Cs2NaAuCl6 (I4/mmm), at 3 GPa; PBE; electron effective mass: 1.07 m₀